Calculated properties

When a neutral Ca-on-Ba antisite in BaSr2CaSe4 (P2/m) (32-atom cell) is calculated with r²SCAN+rVV10, the computed largest eigenvalue gap in the neighborhood of the Fermi level is 2.528 eV and the computed energy of the lowest unoccupied state relative to the highest occupied state is 2.528 eV.

When Rb2Al2SeS3 (P1) is calculated with HSE06, the threshold energy for strong absorption (10 per micrometer) is 5.265 eV, the reflectivity R(λ = 589 nm) is 9.939 %, the refractive index at 589 nm is 1.921, the optical extinction coefficient at a wavelength of 589 nm is 0.000, the refractive index at 193 nm is 2.679 and the optical extinction coefficient at a wavelength of 193 nm is 0.852.

We ran HISS+SOC on a neutral selenium vacancy (site 3 of 3) in a sheet of Ga2In2Se3Te (calculated in a cell of 32 atoms) (remark: doubtful) and found that its ionization potential is 6.03 eV.

When a neutral O interstitial in Ir4Rh5 (I4/mmm) (27-atom cell) is calculated with r²SCAN+D3(BJ)-ATM, the electronic DOS in a window of about ±0.4 eV centered on the Fermi energy is 1.185 states/eV per atom.

When a (0001) slab of TaCs2Br6 (P-3m1, trigonal) (12.5 Å thin film) is calculated with MS0, the surface energy γ is 0.04 J m⁻².

When the (010) surface of Nb2TiVO8 (Imm2) (10.0 Å film) is calculated with r2SCAN (remark: doubtful: a label or description may not fit the structure that was computed), the magnetization M is 0.19 Bohr magnetons per atom.

We ran PBEsol on silicon incorporated on the gallium sublattice (site 2 of 4) in Ga8Sr3 (C2/m, monoclinic) (1/24 substitution) and found that its electronic DOS in a window of about ±0.4 eV centered on the Fermi energy is 0.359 states/eV per atom.

We ran HISS on NiNa2KO2 (I4/mmm, tetragonal) and found that its highest spin moment of any atom is 0.922 μ_B.